We ran HSE06 + one-dimensional multiphonon theory on a Ru(i) center in m-HfO2 (spin state with total moment 1 μB for defect charge +3 and 2 μB for defect charge +2) (remark: a lower electronic state was found; the spin is unsure; from an extrapolated curve; other routes probably dominate; such values missed their lab check badly, and real capture can be far faster) and found that its electron capture cross-section σ_n at room temperature via direct multiphonon emission, defect charge q = +3 before capture is 2.8e-22 cm², its electron capture cross-section σ_n at 150 K via direct multiphonon emission, defect charge q = +3 before capture is 5.4e-23 cm², its electron capture cross-section σ_n at 450 K via direct multiphonon emission, defect charge q = +3 before capture is 1.4e-21 cm², its direct multiphonon rate coefficient for electron capture at room temperature into the defect with initial charge q = +3 is 2.6e-15 cm³/s and its apparent activation energy for thermally activated electron capture, from σ_n(T) near 300 K, capture at charge +3 is 0.09 eV.